{"compound": "SnSi4C5", "space_group": "Imm2", "system": "+1% biaxial strain in the (001) plane", "method": "MACE-MPA-0 (machine-learned potential)", "energy difference ΔE with respect to the unstrained lattice [meV/atom]": 2.323, "direction-averaged in-plane stress σip (positive for tension) [GPa]": 3.195}